Calculated properties

Calculations on the reaction Ga* + 3 F* + 2 HBr(g) → Ga vacancy + GaFBr2(g) + 2 HF(g) at a top Ga atom (originally bonded to 6 F) on GaF₃(011̄2) (6-fold coordinated site) (simulation cell with a 2.01 nm² cross-section parallel to the surface) with rev-vdW-DF2//r2SCAN+rVV10 (remark: r2SCAN+rVV10 missed its lab check on which materials etch) yield an overall energy of reaction per atom etched of 2.57 eV. With r2SCAN+rVV10, we obtain for Si(OEt)4 adsorbed on Ge(100)-(2×1), with one OH and one H on each dimer, and every OH on the same side of the row (associative (non-dissociative) adsorption at 0.78 nm⁻²) a q_ads (Bader, net) of 0.02 e and an E_vac(after adsorption) − E_vac(before adsorption) of -0.90 eV. With r2SCAN+rVV10 with HSE06 band edges, we obtain for an As atom occupying a Mg lattice site (AsMg) in Mg1 Se2 Zn1 (P4̄m2) (ordered alloy, at the chemical-potential limit that minimizes the defect formation energy, μ_As = 0 eV and μ_Mg = -2.72 eV referenced to the elements) (remark: not checked against measurements) a formation energy at the VBM for charge state +2 of -0.54 eV, a formation energy at the VBM for charge state +1 of -0.18 eV, a formation energy at the VBM for charge state 0 of 1.77 eV, a formation energy at the VBM for charge state -1 of 4.25 eV and a defect formation energy E^f for a mid-gap Fermi level of 1.29 eV. With binary-encounter-Bethe (BEB) theory on G0W0 levels//ωB97X-D3(BJ), we obtain for gaseous CF2I2 (name: difluorodiiodomethane) (remark: not checked against measurements) a total electron-impact ionization cross section at 10 eV of 0.0206 Å², a total electron-impact ionization cross section at 12 eV of 1.07 Å², a total electron-impact ionization cross section at 15 eV of 3.22 Å², a total electron-impact ionization cross section at 20 eV of 6.25 Å², a total electron-impact ionization cross section at 30 eV of 10.4 Å² and a total electron-impact ionization cross section at 50 eV of 13.4 Å². With r2SCAN+rVV10//rev-vdW-DF2, we obtain for CH₂C(CH)CH₂* → CH₂CCH* + CH₂* on Hf/N-terminated HfN(100) (remark: the same calculation in rev-vdW-DF2 missed its lab check) a barrier height from the adsorbed reactant to the transition state of 1.72 eV. Calculations on antipolar orthorhombic Pbca HfO₂ with a titanium cation fraction of 6.25% (epitaxially strained to the (111) plane of the polar phase at -2% biaxial strain, in its own lowest-energy orientation, single Hf₃₀Ti₂O₆₄ SQS) with PBEsol (remark: not checked against measurements) yield a calculated E_g (counting any defect levels) of 3.13 eV. With optB86b-vdW on r2SCAN geometries, we obtain for Si migration by the vacancy mechanism in TaN (P-62m) (on Ta's site, paired with a vacancy of Ta, rich limits set by the pure elements or spontaneous vacancies, ignoring other compounds) (remark: the same calculation in r2SCAN missed its lab check; may not be converged with the cell's size; diffusion in real samples may be far faster) an activation energy for diffusion including vacancy formation in the tantalum-rich limit of 6.65 eV and an activation energy for diffusion including vacancy formation in the nitrogen-rich limit of 3.97 eV. With r2SCAN ΔSCF on r2SCAN+rVV10 geometries, we obtain for a surface Hf atom (bonded to 4 O and 2 F, and to C of the adsorbate; 1.1 Å below the adsorbate-free surface's top heavy atom) beside intact adsorbed SiMe3(NHSiMe3) on fluorinated monoclinic HfO2(001), with 7.6 bridging F per nm² (coverage 0.95 per nm²) (remark: its lab check passed, but had no case like this; one of several forms of this termination; the surface is metastable, as it has a lower form; its calibration, in a metal, may not carry over; less sure, as electrons probably drifted into a level that the hole pulls down; less sure for a transition metal in a compound) a binding energy E_b of the hafnium 4f7/2 level with respect to the vacuum level of the surface without adsorbates (calibrated to one measured line) of 22.69 eV. Calculations on an N-Si2Ga dangling bond near the polar GaN/Si₃N₄ interfaces (1.4 Å into amorphous Si₃N₄ from interface 1 (Ga face, (0001), of GaN)) with HSE06 (remark: one site in one model; shallow levels aren't counted; the carrier is trapped on other atoms nearby) yield an equilibrium charge state with E_F = E_VBM of GaN of 0.00 e and a most stable defect charge when the Fermi energy is at the bottom of the GaN conduction band of -1 e. Calculations on the Ga–vacancy complex (GaSi–VC) in 4H-silicon carbide (P6₃mc) (4H polytype, charge 0, spin 1/2, on the hexagonal site of Si and the quasi-cubic site of C, about Cs symmetry, nucleus: Si with 3 C at 1.87 to 1.89 Å, with the most spin) with HSE06 yield a Voronoi spin population of the atom of 0.384 electrons, a s contribution to the site's PAW-sphere spin magnetisation of 0.045 electrons, a PAW-sphere p spin population of the atom of 0.142 electrons and an atomic d spin population ρ_d (PAW sphere) of 0.004 electrons. With rev-vdW-DF2, we obtain for Ir(MeCp) adsorbed on Ir(100) (remark: this method missed its lab check) a formation energy, ΔE_form, using solid Ir, CH₄ gas and H₂ gas as references of 4.22 eV. With r2SCAN+rVV10, we obtain for the band of the C-C stretch of CH3 bonded to C (mixed with the N-C stretch of CH2 bonded to C and N; the lower in wavenumber of 2 such; 2 modes per cell) at the reacting site after the step O-H* + O-Hf(NEtMe)3* → (O)2Hf(NEtMe)2* + HNEtMe (earlier: Hf(NEtMe)4 binds at O-H and loses NEtMe as HNEtMe) on amorphous SiO2 with 4.1 OH per nm² (1.5 nm² cell) (remark: one small patch, and a learned potential made the glass; the product may have lower forms) a d_avg of the bonds involved in the stretching mode of 1.525 Å, a Cartesian IFC between the bonded atoms in the bond direction of 17.6 eV/Å² and a contrib. of named motion to band of 31 %. Calculations on the aqueous etching reaction in which HF acts with H₃PO₄ to split the Si–N bond of Si(NH₂)F₂-NHSiH₃ (a model cluster for Si3N4) (1 M pre-complexed etchant, +3 explicit H2O, associative route) with LC-ωPBE-D3(BJ)/SMD//B3LYP-D4 (remark: this method missed its lab check; no saddle was found, so a constrained structure stands in for it; in ωB97M-V/SMD it lies below a neighboring minimum, so is no barrier from that side) yield a TS4 Gibbs energy ΔG referenced to the separate reactants at 25 °C (Si–O bond rupture) of -22.5 kJ mol⁻¹. Calculations on a single Hf adatom on Mo(211) with RPBE (remark: the same calculation in r2SCAN+rVV10 missed its lab check on barriers) yield an E_d (hopping, easiest direction) of 0.420 eV, a hopping diffusion barrier along the second easiest direction of 2.366 eV and an adatom–surface atom exchange barrier, E_ex of 1.408 eV. Calculations on an O atom (bonded to 3 Ga; 1.55 Å from the defect) at interstitial H (charge -1; as a hydroxyl; nearest metals Ga at 2.5 Å, Zn at 2.5 Å, Ga at 2.5 Å, Ga at 2.5 Å and Ga at 2.7 Å) in amorphous In-Ga-Zn-O (In:Ga:Zn = 1:4:1) with LAK on r2SCAN geometries (remark: such values missed their lab check; a learned potential made the glass; metals trap two of the electrons, and in HSE06 such forms are almost never as stable as charge +1; includes a lasting rearrangement of the glass) yield a ¹⁷O NMR quadrupolar coupling parameter C_Q of 4.27 MHz. Calculations on the gas-phase reaction Ta(NMe2)2 → Ta(NMe2) + NMe2 with a collision-limit estimate on CCSD(T)//PBE0-D3(BJ) (remark: not checked against measurements; the program warned about an electronic state) yield a log10 of an upper bound on the high-pressure rate constant in s⁻¹ at 200 °C of -25.1 and a log10 of an upper bound on the high-pressure rate constant in s⁻¹ at 300 °C of -17.3. With r2SCAN on HSE06 geometries, we obtain for Ni on B's site in BN (F-43m) (charge +1, spin 1, about Cs symmetry, nucleus: Ni with 4 N at 1.77 Å, part of the defect and with the most spin) (remark: not checked against measurements) a ⁶¹Ni quadrupole coupling constant of 46.1 MHz. With LAK on r2SCAN geometries, we obtain for a Zn atom (bonded to 4 O at 1.89 to 2.09 Å) in amorphous In-Ga-Zn-O (In:Ga:Zn = 2:1:3) (sample 7, generated by quenching, no defect introduced) (remark: such values missed their lab check; a learned potential made the glass; the sign means little, as η is near 1) a ⁶⁷Zn quadrupolar coupling constant C_Q of 22.1 MHz. With r2SCAN, we obtain for CrSi₂ (chromium disilicide) (P6₂22) (C40 phase, under uniaxial tensile stress along [101̄0]) a bond distance r_Cr–Si (bond with the largest elongation, ε_tensile = 12.5%) of 2.927 Å, a bond distance r_Cr–Si (bond with the largest elongation, ε_tensile = 15%) of 3.019 Å, a bond distance r_Cr–Si (bond with the largest elongation, ε_tensile = 16.2%) of 3.066 Å and a bond distance r_Cr–Si (bond with the largest elongation, ε_tensile = 17.5%) of 3.115 Å. Calculations on a Si atom (in H8NSi3; bonded to 3 H and N; Si-N 1.84 Å) of reacted trisilylamine (split into H8NSi3 (on Ga and O) and H (on Ga)) on bare (010) β-Ga₂O₃ (surface coverage 0.73 nm⁻²) with r2SCAN ΔSCF on r2SCAN+rVV10 geometries (remark: its lab check passed, but had no case like this; the surface is metastable, as it has a lower form; other products may be lower) yield a binding energy E_b of the silicon 2p3/2 level with respect to the vacuum level of the surface without adsorbates (calibrated to one measured line) of 107.59 eV. With r2SCAN with half a core hole, we obtain for an O atom (neighbours In at 2.08 Å (which has 4 O), In at 2.26 Å (4 O), In at 2.26 Å (6 O); 2.29 Å from the defect) at an O vacancy (charge 0; the missing O was bonded to 4 In; nearest metals In at 1.8 Å, In at 1.9 Å, In at 2.3 Å, In at 2.8 Å and Zn at 3.8 Å) in amorphous In-Ga-Zn oxide (In:Ga:Zn = 3:1:1) (remark: such values missed their lab check; a learned potential made the glass; the structure isn't a minimum in HSE06; includes a lasting rearrangement of the glass) a defect-induced shift of the same atom's O K-edge onset of -0.90 eV and an O K-edge XANES centroid shift (same atom, with defect minus without) of -0.62 eV. Calculations on Rh(Me-amd)(CO)₂* → Rh(CH₃NC(CH₃)NCH₂)(CO)₂* + H* over Rh(111) at 10.2 preadsorbed O per nm² (1.57 nm² cell, Me-amd: N,N'-dimethylacetamidinate) with harmonic transition-state theory on RPBE//rev-vdW-DF2 (remark: may be too fast, as any rise to the separated fragments isn't counted; the reactant is unbound in this method, so this means little) yield a 200 °C forward rate constant, log10(k/s⁻¹) of 13.0, a 300 °C forward rate constant, log10(k/s⁻¹) of 13.1 and a 400 °C forward rate constant, log10(k/s⁻¹) of 13.1. With HSE06-D3(BJ)//r2SCAN+rVV10 with a CCSD(T) cluster correction, we obtain for the etch step (*Si)SiH3 → *SiH + SiH2(g) (SiH2 leaving; once the site has reacted with 2 H2) on (2×1) Si₀.₅Ge₀.₅(100) with one hydrogen atom chemisorbed on each atom of the surface dimers (the Si atom with initial neighbours H 1.48 Å, H 1.49 Å, H 1.49 Å, Si 2.35 Å, cleaving both its 1.48 Å and its 2.35 Å bond, 1.22 nm² slab cell) (remark: r2SCAN+rVV10 missed its lab check on barriers; a lower path may exist; may include the relief of strain in an etched pit; no saddle was found; one random arrangement of the alloy) a reaction barrier height of 2.66 eV. With PBEsol on HSE06 geometries, we obtain for Li on Zn's site next to W on In's site in InGaZnO4 (P2/m) (Ga and Zn ordered in rows, charge +1, spin 1/2, on the In site with 6 O at a mean 2.19 Å, about C1 symmetry, nucleus: In with 6 O at 2.14 to 2.26 Å, 3.34 Å from the atom with the most spin) (remark: sensitive to the k-mesh; the isotropic part lacks core polarization) a ¹¹⁵In isotropic hyperfine constant of 697 MHz and a ¹¹⁵In dipolar hyperfine coupling T (A∥ = A_iso + 2T) of 6.04 MHz. Calculations on a Si atom (in C8H19N2Si; bonded to H and 2 N, and to N of the surface) of reacted SiH2(NHtBu)2 (split into C8H19N2Si (on N and Si), H (on Si) and 2 × H (on N)) on bare (0001) β-Si₃N₄ (surface coverage 0.67 nm⁻²) with r2SCAN+rVV10 (remark: the surface is metastable, as it has a lower form; other products may be lower) yield a bond length d(Si-H) of 1.46 Å, a minimum bond distance r_min(Si–N) of 1.75 Å, a Si-N bond length (max) of 1.84 Å, a bond length between adsorbate Si and surface N of 1.88 Å and a height z (z = 0 at the top heavy atom of the adsorbate-free surface) of 1.1 Å. Calculations on the reaction In(N2H4)2* + 3 F* → In vacancy + InF3(N2H4)2(g) at a top In atom (originally bonded to 3 O and 3 F) on fluorinated In₂O₃(111) surface of the bixbyite phase at a F coverage of 3.4 nm⁻² (simulation cell with a 1.78 nm² cross-section parallel to the surface) with HSE06-D3(BJ)//r2SCAN+rVV10 (remark: not checked against measurements; a state may be metastable) yield a desorption energy of the etching product of 4.02 eV. With r2SCAN+rVV10, we obtain for the band of the Ge-H stretch of GeH bonded to three Si (one mode per cell) at the reacting site after the step H2O(g) → OH* + H* (at the two atoms of one dimer (bare Si and bare Ge)) on pristine Si(001)(2×1) (cell covering 2.4 square nanometres) (remark: not checked against measurements; the product may have lower forms) an I_IR per cell (E ⊥ surface) of 24 km/mol. Calculations on P21/c Hf₀.₇₅Zr₀.₂₅O₂ with 3.12% of the cations replaced by Si (no applied stress, one SQS realization with cell contents Hf₂₃Zr₈SiO₆₄) with HSE06 (remark: not checked against measurements) yield a minimum pseudocubic lattice parameter of 5.121 Å, an intermediate pseudocubic lattice parameter of 5.151 Å and a largest pseudocubic lattice parameter of 5.326 Å. With optB86b-vdW on r2SCAN geometries, we obtain for a Cr atom occupying a Mo lattice site (CrMo) in MoC (molybdenum monocarbide) (P6̄m2) (Δμ_i ≤ 0 and vacancy E_f ≥ 0 as the only bounds on the rich limits, no limits from other compounds) (remark: not checked against measurements) a Cr impurity formation energy in the Mo-rich limit, referenced to bulk Cr of 0.66 eV and a Cr impurity formation energy in the C-rich limit, referenced to bulk Cr of 0.21 eV. Calculations on the Be–Sc complex (BeAl–ScAl) in AlN (aluminum nitride) (charge +1, spin 1, about C1 symmetry, nucleus: N with 1 Be at 1.71 Å, 2 Al at 1.94 to 1.97 Å and 1 Sc at 2.14 Å, 3.23 Å from the atom with the most spin) with r2SCAN on HSE06 geometries yield a ¹⁴N nuclear quadrupole coupling constant of 4.09 MHz and a Voronoi spin population of the atom of 0.612 electrons. Calculations on a polar orthorhombic ZrO₂(001) thin film (space group Pca2_1) with cobalt-terminated CoSi₂(001) top and bottom electrodes shorted together (8 cation planes thick, fluorite-type CoSi2 strained to fit the film, abrupt single-domain model, polarization counted from cubic fluorite, polarized from bottom to top, with one O moved from the film's outermost layer into the electrode at the bottom interface, one per 53 Å², neutral cell, planes counted from the interface that the polarization points away from) with r2SCAN+rVV10 (remark: not checked against measurements) yield a mean Bader charge per cation in cation plane 7 of 2.68 e and a mean Bader charge per cation in cation plane 8 of 2.40 e. Calculations on a Cl atom (in Cl4Ta; bonded to Ta, and to Cu of the surface; one of 3 alike) of the adsorbed product of the step TaCl5 → TaCl4* + Cl* on bare Cu(111) surface (surface coverage 1.14 nm⁻²) with r2SCAN ΔSCF on r2SCAN+rVV10 geometries (remark: not checked against measurements; the product may have lower forms) yield a ΔE_B(Cl 2p3/2) + Φ(adsorbate-free surface), relative to the average over 5 Cl bonded to Ta in gaseous TaCl₅ of -2.47 eV, an initial-state part of the Cl 2p3/2 shift (relative to Cl bonded to Ta in gaseous TaCl5, a mean over 5 such atoms, after adding the adsorbate-free surface's work function) of -0.05 eV and a final-state (screening) part of the Cl 2p3/2 shift (relative to Cl bonded to Ta in gaseous TaCl5, a mean over 5 such atoms, after adding the adsorbate-free surface's work function) of -2.42 eV.